Simulation summary

Compound, Symmetry, Functional, net magnetization [μB per atom]
FeCo₃Ni₃Ge, "P4mm, #99", r²SCAN, 1.13
Ca₃VCAs₂, "P6̄m2, #187", r²SCAN, 0.34
Fe₃AlSi, "Pm3̄m, #221", LDA, 1.01
DyPtBi, "F4̄3m, #216", PBE, 1.61